First-principles data

| Compound | Symmetry | System | Functional | Remark | Result |
|---|---|---|---|---|---|
| Zn2Cd3Se2Te3(11-20) | #160 | 4.4 Å slab | HSE06 | - | calculated Eg (direct) 2.842 eV |
| AuGaTe2 | I-42d | - | r2SCAN | - | elastic constant C44 28.53 GPa; Poisson's ratio (Voigt–Reuss–Hill average) 0.324; polycrystalline longitudinal sound velocity 3.385 km s⁻¹; isotropic aggregate VS 1.726 km s⁻¹; Debye temperature from elastic constants 185.2 K |
| Hf2TiSe2Te4 | - | neutral Ti-on-Te antisite (next to 3 Hf) in a sheet, 27-atom cell | PBEsol | doubtful | WF 4.43 eV |
| iron(II) pyrophosphate | #12 | - | r2SCAN | - | average distance from Fe to its 6 nearest neighbors 2.143 angstrom |
| zirconium dioxide | - | (110)-cut slab, approximately 7 Å thick | HSE12s | - | E_vac − E_CBM 1.55 eV |
| Fe4NbB2 | - | (100)-cut slab, ca. 8 Å thick, in the ordered crystal's own setting, outermost Fe sites occupied by Os | r2SCAN | doubtful: the cells may be in different spin or electronic states, so their differences needn't come from the stated change | WF 5.09 eV |
| MnBaPF | #129 | neutral missing F atom, calculated in a cell of 32 atoms | PBEsol | - | near-Fermi-level density of states (DOS, window half-width ≈ 0.4 eV) 0.640 states/eV per atom; total magnetization of the cell 9.305 Bohr magnetons; maximum spin magnetic moment on a single atom 1.330 Bohr magnetons |
| La3In4Ge | I4/mcm | Sb substituting for Ge, 1 in 4 | PBEsol | - | near-Fermi-level density of states (DOS, window half-width ≈ 0.4 eV) 0.630 states/eV per atom |
| Co2Ir3W(110) | #12 | 10.1 Å slab | PBEsol | - | WF 4.84 eV |
| ZrCuKSe3 | #63 | substitutional As impurity at the Se site (3-fold site), 1 in every 18 substituted | LDA | doubtful: it includes the strain energy of another functional's geometry | substitutional energy 1.74 eV |
| Rb2LiCrBr6 | P-3m1 | - | r2SCAN+rVV10 | - | heat of formation -1.80 eV/atom |
| GaMnTiC | #187 | neutral missing C atom, 32-atom cell, μi = μi(pure element) | r2SCAN | - | E_form 1.64 eV |
| Pt10Mo5Ta | #71 | - | r2SCAN+rVV10+SOC | - | near-Fermi-level density of states (DOS, window half-width ≈ 0.4 eV) 0.996 states/eV per atom |
| MnNiN2 | I-42d | Fe substituting for Ni, 1 in 8 | PBEsol | - | substitutional energy -0.80 eV |
| Al5InP6 | #21 | neutral P-on-Al antisite defect (site 2 of 3), calculated in a cell of 24 atoms | LDA | - | total magnetization of the cell 0.000 Bohr magnetons; maximum spin magnetic moment on a single atom 0.000 Bohr magnetons |
| Al4YSr | #216 | neutral missing Sr atom, calculated in a cell of 24 atoms | PBEsol | - | near-Fermi-level density of states (DOS, window half-width ≈ 0.4 eV) 0.532 states/eV per atom |